ZnGa2GeN4 (Pmn21), temperature: 500 by r2SCAN → c-axis lattice thermal conductivity at 500 K from the Boltzmann transport equation with r2SCAN 48.98 W/(m·K)